Calculated properties

Compound, Symmetry, System, Functional, Remark, Result
gaseous CrOBr2⁺, -, "doublet, cation of: dibromooxochromium", PBE0-D3(BJ)//ωB97X-D3(BJ), -, Eel(quartet) − Eel(doublet) 0.30 eV
amorphous Ga2O3, -, "O atom (of a hydroxyl; neighbours Ga at 1.97 Å (which has 5 O), Ga at 2.14 Å (5 O), Ga at 2.16 Å (4 O); H at 1.001 Å; 1.0 Å from the defect) at interstitial H (charge -1; as a hydroxyl; nearest metals Ga at 2.6 Å, Ga at 2.6 Å, Ga at 2.8 Å, Ga at 2.8 Å and Ga at 2.9 Å)", r²SCAN ΔSCF, "a learned potential made the glass; metals trap two of the electrons, and in HSE06 such forms are almost never as stable as charge +1; without the cell's charged background, about 0.2 eV higher per unit of positive charge", "O 1s chemical shift in binding energy, referenced to the average of all O sites in the defect-free film 0.37 eV"
uncovered (0001) face of ruthenium, -, "C atom (bonded to H and 2 C, and to 2 Ru of the surface) of intact adsorbed (benzene)(1,3-cyclohexadiene)ruthenium, at a coverage of 0.99/nm²", r²SCAN ΔSCF on r²SCAN+rVV10 geometries, "not checked against measurements; partly dissociated, with a bond stretched by over 18%; at best metastable, as a reacted form is lower", "core-level C 1s binding-energy shift (relative to C bonded to H, 2 C and Ru in gaseous Ru(C6H6)(chd), 1.41, 1.42 and 2.24 Å from its heavy neighbours, after adding the adsorbate-free surface's work function) -0.58 eV; initial-state part of the C 1s shift (relative to C bonded to H, 2 C and Ru in gaseous Ru(C6H6)(chd), 1.41, 1.42 and 2.24 Å from its heavy neighbours, after adding the adsorbate-free surface's work function) 2.03 eV; final-state (screening) part of the C 1s shift (relative to C bonded to H, 2 C and Ru in gaseous Ru(C6H6)(chd), 1.41, 1.42 and 2.24 Å from its heavy neighbours, after adding the adsorbate-free surface's work function) -2.61 eV"
substitutional O2 at the S site in a freestanding GaS monolayer, -, -, HSE06, the defect holds the carrier little better than the perfect sheet does; an unsure charge correction; such values missed their lab check, transition level ε(1-/2-) measured from the VBM 3.96 eV; transition level ε(1-/2-) measured down from the CBM -0.73 eV; (-1/-2) charge transition level relative to the vacuum level -2.81 eV
one Co atom on free-standing pristine monolayer InSe, -, where it lands, r²SCAN+rVV10, -, Bader charge of Co 0.24 e; atomic moment of cobalt by Hirshfeld analysis 1.34 μ_B; N↑ − N↓ 1 μ_B; d_min(Co–Se) 2.34 Å; d_min(Co–In) 2.50 Å
ZnEt2 adsorbed on bare rutile TiO2(110), -, "coverage 0.87 per nm², reacted: split into ZnC2H5 (on O) and C2H5 (on Ti), 1 Zn-C bond opened", HSE06-D3//r²SCAN+rVV10, not checked against measurements; depends on the slab's thickness; other products may be lower, reactive adsorption energy from the gas (negative if exothermic) -1.65 eV
otherwise H-covered Si(110), -, "reaction GeH3SiH3(g) → GeH2SiH3* + H* (dissociative adsorption) at two bonded surface atoms (bare Si and bare Si), 1.25 nm² cell", r²SCAN+rVV10, this method missed its lab check on barriers, "Ea (from the adsorbed state) 0.37 eV; transition state energy ETS referenced to the non-interacting reactants -0.20 eV; activation barrier for the reverse reaction 2.41 eV; overall barrier height, max(Ej − Ei) over all states i and later states j 0.37 eV"
Mo5Si3, I4/mcm, "jump of one matrix silicon atom into an adjacent vacant silicon site, Si(4a) → equivalent Si(4a), jump distance 2.45 Å, fractional vector (0, 0, -0.5)", r2SCAN, not checked against measurements, migration energy Em 0.98 eV